{"formula": "melt-quenched amorphous InGaZnO4 (quench rate 270 K/ps)", "case": "Zn atom (bonded to 4 O; 3.93 Å from the defect) (the lower in coupling of 2 such) at an O vacancy holding one H (charge +1; as H on metal; the missing O was bonded to 1 In, 1 Ga and 2 Zn; nearest metals Zn at 1.6 Å, In at 2.2 Å, Zn at 2.6 Å, Ga at 3.1 Å and In at 3.4 Å)", "xc": "HSE06 on r2SCAN geometries", "remark": "such values missed their lab check; a learned potential made the glass; includes a lasting rearrangement of the glass", "QCC C_Q for Zn-67 [MHz]": 15.9}
{"formula": "4H-SiC", "sg": "P63mc", "case": "O on C's site next to a vacancy of Si, 4H polytype, charge +1, spin 3/2, on the hexagonal site of C and the quasi-cubic site of Si, about Cs symmetry", "xc": "HSE", "remark": "such values missed their lab check; a state with opposed spins is lower; not HSE06's ground state; not corrected for spin contamination; values under 150 MHz may be the supercell's", "electron spin dipole-dipole part of the fine-structure parameter D [MHz]": 1376, "absolute value of the rhombic ZFS parameter E (spin-spin part) [MHz]": 3}
{"formula": "gas-phase dissociation W(CO)4(SMe2)⁺ → W(CO)4 + Me2S⁺", "xc": "ωB97M-V//ωB97X-D3(BJ)", "remark": "not checked against measurements", "0 K dissociation energy [eV]": 3.30}
{"formula": "absorbed moisture (a single H2O, molecular or as two -OH groups) in amorphous indium-gallium-zinc oxide with a metal atom ratio of 3:1:2", "case": "at a site beside a void where it rests at charge 0 as two hydroxyls, with O bonded to Zn at 2.05 Å, In at 2.23 Å, In at 2.36 Å, and O bonded to In at 2.07 Å, In at 2.15 Å, Fermi level at the conduction band minimum, against water vapour", "xc": "DD-PBE0", "remark": "a learned potential made the glass; not checked against measurements, and a related check on crystals missed; without dispersion; one site in one model", "E_f (q = 0) [eV]": -0.60}
{"formula": "the gas-phase abstraction SiH4 + OH → SiH3 + H2O", "xc": "PW6B95-D3(BJ)//ωB97X-D3(BJ)", "ΔH_r(T = 298 K) [kJ mol⁻¹]": -105.6}
{"formula": "an isolated pair of neutral He and Be atoms", "case": "lowest electronic state found, head-on collision, by centre-of-mass energy", "xc": "scalar-relativistic LDA", "remark": "not checked against measurements", "r_min at 1000 eV [Å]": 0.0790}
{"formula": "bixbyite diindium trioxide", "case": "Fe_In, charge +1, spin 2, on the In site with 6 O at a mean 2.19 Å, about C2 symmetry, nucleus: In with 6 O at 2.12 to 2.29 Å, 3.33 Å from the atom with the most spin, mean of 2 alike", "xc": "r2SCAN on HSE06 geometries", "remark": "the isotropic part lacks core polarization", "A_iso(¹¹⁵In) [MHz]": 13.4, "anisotropic ¹¹⁵In hyperfine interaction constant b (A∥ = a + 2b) [MHz]": 1.20}
{"formula": "dipalladium silicide (Pd2Si)", "sg": "No. 189", "case": "free-standing 0.9 nm thick (0001) film, 5 atomic layers thick, each surface Pd/Si-terminated and cut 1.75 Å above the underlying Pd/Si layer, T = 300 K, current in the [11-20] direction", "xc": "PBEsol on rescaled r2SCAN geometries", "remark": "not checked against measurements", "ballistic conductance per unit width at E − E_F = -0.2 eV [G₀/nm]": 4.49, "ballistic conductance per unit width at E − E_F = -0.1 eV [G₀/nm]": 3.37, "ballistic conductance per unit width at E − E_F = +0.1 eV [G₀/nm]": 4.26, "ballistic conductance per unit width at E − E_F = +0.2 eV [G₀/nm]": 4.48}
{"formula": "bare amorphous HfO2", "case": "surface Hf atom (bonded to 7 O; 2.2 Å below the surface's top heavy atom; one of 2 alike)", "xc": "r2SCAN on r2SCAN+rVV10 geometries", "remark": "one small patch, and a learned potential made the glass", "Q_Bader of Hf (ground state) [e]": 2.64, "Bader charge on Hf in the core-hole state, including the charge of the hole [e]": 2.75, "initial-state Hf 4f7/2 CLS range over like atoms (max − min) [eV]": 0.27}
{"formula": "diamond cubic elemental silicon", "sg": "No. 227", "case": "Au_Si, ground-state configuration in each charge state", "xc": "DD-r2SCAN", "remark": "the spin is unsure", "lowest eigenvalue of the elastic dipole tensor in charge state 0 (positive for lattice expansion) [eV]": -5.5, "intermediate eigenvalue of the elastic dipole tensor in charge state 0 (positive for lattice expansion) [eV]": 0.7, "highest principal component of the elastic dipole tensor, P_max (charge state 0, positive for expansion of the host) [eV]": 9.1}
{"formula": "Ru", "sg": "P63/mmc", "case": "randomly placed interstitial N atoms, 12.0 per 100 lattice sites", "xc": "LDA on PBEsol geometries", "N(E_F) [states/(eV atom)]": 0.88}
{"formula": "amorphous TiO2 with 4.1 OH/nm²", "case": "reaction O-H* + Hf(OiPr)4 → O-Hf(OiPr)3* + iPrOH (Hf(OiPr)4 = tetraisopropoxohafnium), 10 Pa gas pressure, 1.46 nm² cell", "xc": "transition-state theory on r2SCAN+rVV10", "remark": "this method missed its lab check on sticking probabilities; includes a surface proton's move; no saddle was found; one patch of a glass that a learned potential made; the path is probably at a poor site", "common logarithm of the net per-site reaction rate in s⁻¹ at 150 °C, competition from other reactions ignored": 1.3, "common logarithm of the net per-site reaction rate in s⁻¹ at 250 °C, competition from other reactions ignored": 4.0, "common logarithm of the net per-site reaction rate in s⁻¹ at 350 °C, competition from other reactions ignored": 4.0, "common logarithm of the net per-site reaction rate in s⁻¹ at 450 °C, competition from other reactions ignored": 4.0}
{"formula": "reaction Ir(acac)3(g) + 9/2 H2(g) → Ir(s) + 3 CH3CHCH2(g) + 3 CH2CO(g) + 3 H2O(g)", "case": "acac: acetylacetonate", "xc": "ωB97M(2) with measured sublimation enthalpies", "remark": "the same calculation in ωB97M-V missed its lab check", "heat of reaction at 298 K (ΔH) [eV]": 3.21}
{"formula": "the gas-phase dissociative electron attachment e⁻ + Sn(GeH3)Cl3 → SnCl3⁻ + GeH3", "xc": "B2GP-PLYP-D3(BJ)//ωB97X-D3(BJ)", "remark": "not checked against measurements", "minimum energy thermochemically required for the reaction at 0 K [eV]": -1.39}
{"formula": "molybdenum monophosphide (MoP)", "sg": "No. 187", "case": "free-standing 0.48 nm diameter [0001] nanowire, 4-atom Mo2P2 repeat unit", "xc": "PBEsol + non-self-consistent spin-orbit coupling on rescaled r2SCAN geometries", "remark": "partly reconstructed from the ideal cut", "Fermi-level density of states D(E_F) after broadening (E_F lying in the energy gap) [states/(eV atom)]": 0.0036}
{"formula": "bixbyite yttrium sesquioxide", "case": "Bi_Y, 8a site, CN = 6 (O), d_avg = 2.28 Å", "xc": "r²SCAN", "net atomic charge of Bi from Bader analysis, defect charge state +2 [e]": 2.56, "net atomic charge of Bi from Bader analysis, defect charge state 0 [e]": 1.89, "net atomic charge of Bi from Bader analysis, defect charge state -2 [e]": 0.72}